{"formula": "CuNiRhTa", "sg": "#119", "xc": "PBEsol", "remark": "without LO-TO splitting", "ω_max(Γ) [cm^-1]": 234}
{"formula": "CoFe₃Mn", "sg": "#65", "case": "(100) facet, 7.9 Å film", "xc": "HISS", "calculated energy gap [eV]": 0.00}
{"formula": "GaIn₄As₄Sb", "sg": "#44", "case": "(100) facet, 8.6 Å film", "xc": "GAM", "remark": "doubtful: it includes the strain energy of another functional's geometry", "surface energy σ [J/m²]": 0.35}
{"formula": "Al₃NiCoRu", "sg": "#99", "case": "point defect Pb_Al (next to 6 Al, 4 Co and 4 Ni), 1 in 12", "xc": "PBEsol", "unit cell dimension a [Å]": 2.970, "lattice parameter c [Å]": 8.530, "average bond length at the dopant site (14 nearest neighbors) [Å]": 2.745, "change in cell volume per atom [%]": 3.504}
{"formula": "BiSrF₅", "sg": "#15", "case": "(110) facet, 8.4 Å film", "xc": "PBEsol", "ionization energy [eV]": 7.00}
{"formula": "CdZnHg₆Te₈", "sg": "#1", "xc": "LDA", "E_form [eV per atom]": -0.13}
{"formula": "Mo₂SSe₃", "sg": "#26", "case": "2D sheet, 2 layers", "xc": "HSE06+D3", "remark": "doubtful", "electron affinity (EA) [eV]": 4.24}
{"formula": "RuWO₄", "sg": "#65", "case": "(010) facet, 10.3 Å film", "xc": "r2SCAN+rVV10", "work function φ [eV]": 5.16}
{"formula": "TiCrSiN", "sg": "#160", "case": "(11-20) facet, 7.2 Å film", "xc": "PBEsol", "remark": "doubtful", "work function φ [eV]": 3.75}
{"formula": "Ta₂ZrN", "sg": "#129", "xc": "HSE06", "volume per atom [Å3/atom]": 15.3}
{"formula": "PdMoTiHf", "sg": "#99", "case": "(110) facet, 9.1 Å film", "xc": "r2SCAN", "work function φ [eV]": 4.26}
{"formula": "H₈CdCuO₄Cl₄", "sg": "#2", "case": "point defect Br_Cl (2-fold site), 1 in 12", "xc": "SevenNet-0 (machine-learned potential)", "substitutional energy [eV]": 0.30}
{"formula": "HfSiC₂", "sg": "#115", "xc": "WC", "calculated HOMO-LUMO energy gap ΔEHL [eV]": 0.000}
{"formula": "TaO₂", "sg": "#14", "case": "(001) facet, 5.1 Å film", "xc": "r2SCAN+rVV10", "electron affinity (EA) [eV]": 3.84}
{"formula": "Cr₅S₈", "sg": "#12", "case": "neutral point defect Nᵢ, 26-atom cell", "xc": "vdW-DF-C09", "remark": "not the ground state", "DOS within ~0.4 eV of EF [states/eV per atom]": 0.473, "spin polarisation in the vicinity of the Fermi level [%]": 32.85, "net spin magnetisation per cell [μB]": 23.01, "largest local spin magnetic moment μ_spin [μB]": 2.514}
{"formula": "Mo₃TaW₅", "sg": "#44", "xc": "MACE-MPA-0 (machine-learned potential)", "volume per atom [Å3/atom]": 16.1}
{"formula": "NiW₂B₂", "sg": "#71", "xc": "SOGGA11", "DOS within ~0.4 eV of EF [states/eV per atom]": 0.324}
{"formula": "beta-MoB2", "sg": "R-3m", "case": "Cl substituting for B (site 2 of 2), 1 in 16", "xc": "PET-MAD-S 1.6 (machine-learned potential)", "substitutional energy [eV]": 8.27}
{"formula": "AlInSb₂", "sg": "#156", "xc": "PBEsol", "volume per atom [Å3/atom]": 31.8}
{"formula": "Rh₄Ru", "sg": "#87", "case": "(001) facet, 5.7 Å film", "xc": "LDA", "remark": "doubtful: it includes the strain energy of another functional's geometry", "surface energy σ [J/m²]": 3.15}
{"formula": "Al₃CuPd₂", "sg": "#123", "xc": "r2SCAN", "DOS within ~0.2 eV of EF [states/eV per atom]": 0.262}
{"formula": "V₂NiS₄", "sg": "#12", "xc": "r2SCAN", "E_form [eV per atom]": -0.96}
{"formula": "Mg₂Ba₂Sb₃", "sg": "#2", "case": "neutral point defect V_Mg (site 1 of 2), 28-atom cell", "xc": "r2SCAN", "mean radial shift ⟨Δr⟩ of the defect's first neighbours (negative if inward) [Å]": 0.129, "maximum atomic displacement in the host lattice [Å]": 0.216}
{"formula": "Sc2Hf2Zr", "sg": "R-3m", "xc": "r2SCAN", "unit cell dimension a [Å]": 3.200, "lattice parameter c [Å]": 39.55, "density ρ [g cm⁻³]": 7.644, "average distance from each atom to its closest neighbor [Å]": 3.152, "minimum interatomic distance [Å]": 3.080}